{"compound": "Tl2CdZnF6", "space_group": "P4/mmm", "system": "+2.4% biaxial strain in the (001) plane", "method": "r2SCAN+SOC", "calculated smallest direct gap [eV]": 4.101}
{"compound": "Cd3Zn3S2Te4", "space_group": "P3m1", "system": "+1.12% shear strain between [1-100] and [0001]", "method": "GW (G0W0 from r2SCAN)", "calculated smallest direct gap [eV]": 1.011}